{"compound": "stillwellite-type BaBAsO5", "method": "r²SCAN", "electron Fröhlich parameter αe": 2.94, "Eb (electron polaron) [meV]": 154, "polaron-renormalized electron effective mass [m_e]": 0.99, "average LO phonon energy [meV]": 50}